First-principles data

crystal; symmetry; system; theory; result
Sc6Al2N; Fm-3m; -; optB88-vdW; near-Fermi-level density of states (DOS, window half-width ≈ 0.4 eV) 0.852 states/eV per atom
IrO2; Pa-3; -; HSE12s; near-Fermi-level density of states (DOS, window half-width ≈ 0.4 eV) 0.545 states/eV per atom
VCu3; I4/mmm, No. 139; -; TM; near-Fermi-level density of states (DOS, window half-width ≈ 0.4 eV) 0.655 states/eV per atom
Ru2IrCuAl2; P4/mmm, No. 123; Mo_Ru defect, 1-in-8 replacement; r²SCAN; near-Fermi-level density of states (DOS, window half-width ≈ 0.4 eV) 0.748 states/eV per atom
MgIr2Sn2; P2/c; Sb substituting for Sn (4-fold site), 1 in 12; HSE; near-Fermi-level density of states (DOS, window half-width ≈ 0.4 eV) 0.330 states/eV per atom
YbSi3; I4/mmm, No. 139; B_i[0] defect, 64-atom supercell; HSE; near-Fermi-level density of states (DOS, window half-width ≈ 0.4 eV) 0.308 states/eV per atom
NbPdSi; Pnma; Au substituting for Pd, 1 in 8; TM; near-Fermi-level density of states (DOS, window half-width ≈ 0.4 eV) 0.551 states/eV per atom
Pt5Al3; Pbam; Co substituting for Pt (next to 5 Al and 7 Pt), 1 in 20; HSE; near-Fermi-level density of states (DOS, window half-width ≈ 0.4 eV) 0.214 states/eV per atom
ZrNb2N3; R32; -; r²SCAN+D3(BJ)-ATM+SOC; near-Fermi-level density of states (DOS, window half-width ≈ 0.4 eV) 0.331 states/eV per atom
La3Rh9B2Ge; P-3m1; -; GGA-PBEsol; near-Fermi-level density of states (DOS, window half-width ≈ 0.4 eV) 0.552 states/eV per atom
RuCu3Al6; P3m1, No. 156; Cu_i[0] defect, 40-atom supercell; HSE; near-Fermi-level density of states (DOS, window half-width ≈ 0.4 eV) 0.162 states/eV per atom
Ti4GeSb7; Pm, No. 6; V_Ti[0] defect (site 4 of 4), 24-atom supercell; DFT-LDA; near-Fermi-level density of states (DOS, window half-width ≈ 0.4 eV) 0.517 states/eV per atom
MgCu3Zn9; P-1; neutral Zn vacancy (14-fold site), 26-atom cell; r²SCAN+D3(BJ); near-Fermi-level density of states (DOS, window half-width ≈ 0.4 eV) 0.207 states/eV per atom
6R-TaSe2; R3m; Au substituting for Ta (site 1 of 2), 1 in 8; HSE06+D3(BJ); near-Fermi-level density of states (DOS, window half-width ≈ 0.4 eV) 0.412 states/eV per atom
Ti4MoCu3; P4/mmm, No. 123; Mn_Mo defect, 1-in-4 replacement; GGA-PBEsol; "near-Fermi-level density of states (DOS, window half-width ≈ 0.4 eV) 1.064 states/eV per atom; spin polarisation of the electronic states near the Fermi level 3.18 %; net spin magnetic moment per cell 6.566 μB"
Y8P3Te4Se; R-3m; Zr substituting for Y (next to 3 P and 3 Te), 1 in 16; GGA-PBEsol; near-Fermi-level density of states (DOS, window half-width ≈ 0.4 eV) 0.370 states/eV per atom